DFT results

## TaTe₂ (C2/m)
r2SCAN+D4 results
energy barrier for interlayer sliding: 3.38 meV/Å^2
energy barrier for interlayer sliding at the more resistant gap if two exist: 3.38 meV/Å^2

## V₃Se₃I (P3m1)
r2SCAN+D4 results
energy barrier for interlayer sliding: 1.48 meV/Å^2

## W₇Te₂S₁₂ (Cm)
vdW-DF3-opt2 results
energy barrier for interlayer sliding: 1.95 meV/Å^2

## AlSe (P-62c)
r2SCAN+rVV10 results
energy barrier for interlayer sliding: 0.29 meV/Å^2
energy barrier for interlayer sliding at the more resistant gap if two exist: 0.29 meV/Å^2